First-principles data

At the rigid-ion Morse (force field) level, ordered Ba0.5Ca0.5GeO3 in Fm-3m shows a Hill shear modulus of 107.9 GPa, a modulus of elasticity (Hill average) of 274.0 GPa, an elastic stiffness c11 of 280.0 GPa, an elastic stiffness c12 of 158.1 GPa, an elastic stiffness c44 of 158.0 GPa and a Poisson's ratio (Voigt–Reuss–Hill average) of 0.270.

According to PET-OMAD-S (machine-learned potential), ScRhCu4 in F-43m has a Hill shear modulus of 57.70 GPa, a modulus of elasticity (Hill average) of 154.1 GPa, an elastic stiffness c11 of 230.8 GPa, an elastic stiffness c12 of 118.2 GPa, an elastic stiffness c44 of 58.65 GPa and a Poisson's ratio (Voigt–Reuss–Hill average) of 0.335.

According to PET-OMAD-S (machine-learned potential), Ga4ZnP4S in R3m has a Hill shear modulus of 43.20 GPa, a modulus of elasticity (Hill average) of 109.2 GPa, an elastic stiffness c11 of 143.2 GPa, an elastic stiffness c12 of 48.34 GPa, an elastic stiffness c13 of 39.37 GPa and an elastic stiffness c33 of 153.5 GPa.

According to rVV10, Zr3SeS in Cmcm has a Hill shear modulus of 47.77 GPa, a modulus of elasticity (Hill average) of 116.7 GPa, a highest zone-center phonon frequency of the computed cell of 281.3 cm⁻¹, a Zr3Se2–Zr3S2 mixing energy (I4/mmm endmembers as reference) of 14.73 meV per atom, a Poisson's ratio (Voigt–Reuss–Hill average) of 0.221 and a vL (polycrystal) of 4.723 km s⁻¹.

At the PET-OMAD-S (machine-learned potential) level, ordered Sc0.5In0.5N in Pmmn shows a Hill shear modulus of 106.3 GPa, a modulus of elasticity (Hill average) of 265.8 GPa, a Poisson's ratio (Voigt–Reuss–Hill average) of 0.250, a vL (polycrystal) of 6.963 km s⁻¹, a speed of sound (shear waves, polycrystal) of 4.020 km s⁻¹ and an elastic-constant Debye temperature TD of 582.8 K.

At the PET-OMAD-S+D3(BJ) (machine-learned potential) level, Sb4Se4TeS in P2/m shows a Hill shear modulus of 23.57 GPa, a modulus of elasticity (Hill average) of 61.13 GPa, a highest zone-center phonon frequency of the computed cell of 199.5 cm⁻¹, a Sb2Se2Te–Sb2Se2S mixing energy (R-3m endmembers as reference) of 17.07 meV per atom and a Poisson's ratio (Voigt–Reuss–Hill average) of 0.297.

According to MACE-MPA-0 (machine-learned potential), Mg2PtO4 in Pbam has a Hill shear modulus of 57.54 GPa, a modulus of elasticity (Hill average) of 151.2 GPa, a Poisson's ratio (Voigt–Reuss–Hill average) of 0.314, a vL (polycrystal) of 5.514 km s⁻¹, a speed of sound (shear waves, polycrystal) of 2.872 km s⁻¹ and an elastic-constant Debye temperature TD of 437.4 K.

At the r2SCAN level, Sc2Se3 in Immm shows a Hill shear modulus of 34.96 GPa, a modulus of elasticity (Hill average) of 85.73 GPa, a Poisson's ratio (Voigt–Reuss–Hill average) of 0.226, a vL (polycrystal) of 4.731 km s⁻¹ and a speed of sound (shear waves, polycrystal) of 2.814 km s⁻¹.

According to PET-OMat-S+D3(BJ) (machine-learned potential), Ga3In3S3TeSe2 in P31m has a Hill shear modulus of 15.06 GPa, a modulus of elasticity (Hill average) of 38.30 GPa, a highest zone-center phonon frequency of the computed cell of 282.3 cm⁻¹, an InGaSSe–InGaSTe mixing energy (P3m1 endmembers as reference) of -0.810 meV per atom and a Poisson's ratio (Voigt–Reuss–Hill average) of 0.272.

According to PET-OMAD-S (machine-learned potential), pilsenite (Bi4Te3) in R-3m has a Hill shear modulus of 15.60 GPa, a modulus of elasticity (Hill average) of 40.74 GPa, an elastic stiffness c11 of 51.81 GPa, an elastic stiffness c12 of 19.95 GPa, an elastic stiffness c13 of 30.82 GPa and an elastic stiffness c33 of 50.17 GPa.

According to PET-OMat-S (machine-learned potential), Zn4RbP2As in P4/mmm has a Hill shear modulus of 17.97 GPa, a modulus of elasticity (Hill average) of 46.47 GPa, an elastic stiffness c11 of 102.5 GPa, an elastic stiffness c12 of 15.32 GPa, an elastic stiffness c13 of 19.16 GPa and an elastic stiffness c33 of 45.51 GPa.

According to PET-OMAD-S (machine-learned potential), AgCuLa2Mg2P4 in Cm has a Hill shear modulus of 36.64 GPa, a modulus of elasticity (Hill average) of 94.64 GPa, a highest zone-center phonon frequency of the computed cell of 345.9 cm⁻¹, a MgLaCuP2–MgLaAgP2 mixing energy (P3m1 endmembers as reference) of -0.802 meV per atom, a Poisson's ratio (Voigt–Reuss–Hill average) of 0.291 and a vL (polycrystal) of 4.986 km s⁻¹.

At the PET-MAD-S 1.6 (machine-learned potential) level, Ba4SbTe2Cl in I4/mmm shows a Hill shear modulus of 17.67 GPa, a modulus of elasticity (Hill average) of 43.70 GPa, an elastic stiffness c11 of 72.78 GPa, an elastic stiffness c12 of 8.85 GPa, an elastic stiffness c13 of 8.38 GPa and an elastic stiffness c33 of 54.34 GPa.

According to MACE-MPA-0+D3(BJ) (machine-learned potential), AlPSSe3 in P1 has a Hill shear modulus of 14.18 GPa, a modulus of elasticity (Hill average) of 36.28 GPa, a Poisson's ratio (Voigt–Reuss–Hill average) of 0.279, a vL (polycrystal) of 3.542 km s⁻¹, a speed of sound (shear waves, polycrystal) of 1.960 km s⁻¹ and an elastic-constant Debye temperature TD of 223.8 K.

At the PBEsol level, MgNaCsO2 in C2/c shows a Hill shear modulus of 21.39 GPa, a modulus of elasticity (Hill average) of 56.48 GPa, a highest zone-center phonon frequency of the computed cell of 536.8 cm⁻¹, a Poisson's ratio (Voigt–Reuss–Hill average) of 0.320, a vL (polycrystal) of 4.369 km s⁻¹ and a speed of sound (shear waves, polycrystal) of 2.247 km s⁻¹.

According to rigid-ion Morse (force field), Sn2ZnMnO6 in R3 has a Hill shear modulus of 61.52 GPa, a modulus of elasticity (Hill average) of 160.8 GPa, an elastic stiffness c11 of 275.4 GPa, an elastic stiffness c12 of 110.8 GPa, an elastic stiffness c13 of 75.41 GPa and an elastic stiffness c33 of 201.7 GPa.

According to MACE-MPA-0 (machine-learned potential), W5Ag in Cmmm has a Hill shear modulus of 65.49 GPa, a modulus of elasticity (Hill average) of 180.5 GPa, a Poisson's ratio (Voigt–Reuss–Hill average) of 0.378, a vL (polycrystal) of 4.382 km s⁻¹, a speed of sound (shear waves, polycrystal) of 1.938 km s⁻¹ and an elastic-constant Debye temperature TD of 256.9 K.

According to GFN1-xTB (tight binding), SnGe8Si3 in P3m1 has a Hill shear modulus of 27.79 GPa, a modulus of elasticity (Hill average) of 73.52 GPa, an elastic stiffness c11 of 106.5 GPa, an elastic stiffness c12 of 54.04 GPa, an elastic stiffness c13 of 42.74 GPa and an elastic stiffness c33 of 130.5 GPa.

At the PET-OMat-S (machine-learned potential) level, Zn2Rh3Mo in P4/mmm shows a Hill shear modulus of 85.94 GPa, a modulus of elasticity (Hill average) of 224.6 GPa, an elastic stiffness c11 of 314.1 GPa, an elastic stiffness c12 of 110.9 GPa, an elastic stiffness c13 of 165.6 GPa and an elastic stiffness c33 of 234.3 GPa.

At the SevenNet-0+D3(BJ) (machine-learned potential) level, Al2Se5 in C2/m shows a Hill shear modulus of 13.87 GPa, a modulus of elasticity (Hill average) of 35.28 GPa and a Poisson's ratio (Voigt–Reuss–Hill average) of 0.272.

At the PET-MAD-S 1.6 (machine-learned potential) level, ordered Sn0.25Ge0.375Si0.375 in Cmm2 shows a Hill shear modulus of 36.74 GPa, a modulus of elasticity (Hill average) of 92.63 GPa, a Poisson's ratio (Voigt–Reuss–Hill average) of 0.261, a Vickers hardness (empirical model) of 5.548 GPa, a vL (polycrystal) of 4.990 km s⁻¹ and a speed of sound (shear waves, polycrystal) of 2.840 km s⁻¹.

According to PET-MAD-S 1.6 (machine-learned potential), aluminum orthoniobate in F-43m has a Hill shear modulus of 19.49 GPa, a modulus of elasticity (Hill average) of 54.78 GPa, an elastic stiffness c11 of 112.8 GPa, an elastic stiffness c12 of 88.41 GPa, an elastic stiffness c44 of 26.65 GPa and a Poisson's ratio (Voigt–Reuss–Hill average) of 0.405.

According to LDA, InAsO4 in I41/a has a Hill shear modulus of 54.79 GPa, a modulus of elasticity (Hill average) of 148.6 GPa, an elastic stiffness c11 of 310.2 GPa, an elastic stiffness c12 of 150.6 GPa and an elastic stiffness c13 of 121.4 GPa.

According to PBEsol, Ga2In5As7 in I-4m2 has a Hill shear modulus of 29.42 GPa, a modulus of elasticity (Hill average) of 75.60 GPa, an elastic stiffness c11 of 103.1 GPa, an elastic stiffness c12 of 26.58 GPa, an elastic stiffness c13 of 45.59 GPa and an elastic stiffness c33 of 85.45 GPa.

According to PET-OMat-S (machine-learned potential), ScZr2Ga6 in P6/mmm (remark: doubtful: it relaxed to a cell whose proportions differ from the given one's by over 8%) has a Hill shear modulus of 38.20 GPa, a modulus of elasticity (Hill average) of 100.6 GPa, an elastic stiffness c11 of 165.6 GPa, an elastic stiffness c12 of 69.67 GPa, an elastic stiffness c13 of 82.57 GPa and an elastic stiffness c33 of 84.44 GPa.

At the r2SCAN level, InAl5Sb6 in C222 shows a Hill shear modulus of 30.45 GPa, a modulus of elasticity (Hill average) of 76.85 GPa, a Poisson's ratio (Voigt–Reuss–Hill average) of 0.262, a Vickers hardness (empirical model) of 4.598 GPa and a vL (polycrystal) of 4.599 km s⁻¹.

At the Stillinger-Weber (force field) level, ordered Hg0.8Zn0.2S in R3m shows a Hill shear modulus of 26.19 GPa, a modulus of elasticity (Hill average) of 70.55 GPa, an elastic stiffness c11 of 115.3 GPa, an elastic stiffness c12 of 58.33 GPa, an elastic stiffness c13 of 55.83 GPa and an elastic stiffness c33 of 119.7 GPa.

At the EAM (force field) level, ordered W0.5Mo0.5Ni in Pm shows a Hill shear modulus of 69.52 GPa, a modulus of elasticity (Hill average) of 181.6 GPa, a Poisson's ratio (Voigt–Reuss–Hill average) of 0.306, a vL (polycrystal) of 4.577 km s⁻¹, a speed of sound (shear waves, polycrystal) of 2.421 km s⁻¹ and an elastic-constant Debye temperature TD of 335.1 K.

At the PET-MAD-S 1.6 (machine-learned potential) level, NaAlMo2O8 in P-3m1 shows a Hill shear modulus of 26.15 GPa, a modulus of elasticity (Hill average) of 67.49 GPa, an elastic stiffness c11 of 148.2 GPa, an elastic stiffness c12 of 67.86 GPa, an elastic stiffness c13 of 21.64 GPa and an elastic stiffness c33 of 51.80 GPa.

At the MACE-MPA-0 (machine-learned potential) level, Ga3InBSb5 in R3m shows a Hill shear modulus of 21.34 GPa, a modulus of elasticity (Hill average) of 55.92 GPa, an elastic stiffness c11 of 78.69 GPa, an elastic stiffness c12 of 32.94 GPa, an elastic stiffness c13 of 29.71 GPa and an elastic stiffness c33 of 101.0 GPa.

According to MACE-MPA-0 (machine-learned potential), Pb2MgS3 in Immm has a Hill shear modulus of 15.61 GPa, a modulus of elasticity (Hill average) of 42.65 GPa, a Poisson's ratio (Voigt–Reuss–Hill average) of 0.366, a vL (polycrystal) of 3.464 km s⁻¹, a speed of sound (shear waves, polycrystal) of 1.594 km s⁻¹ and an elastic-constant Debye temperature TD of 185.1 K.

According to SevenNet-0 (machine-learned potential), Al4NbZr in P6/mmm (remark: doubtful: the cell is unstable against strain in DFT) has a Hill shear modulus of 34.08 GPa, a modulus of elasticity (Hill average) of 92.99 GPa, an elastic stiffness c11 of 175.6 GPa, an elastic stiffness c12 of 104.0 GPa, an elastic stiffness c13 of 90.61 GPa and an elastic stiffness c33 of 127.6 GPa.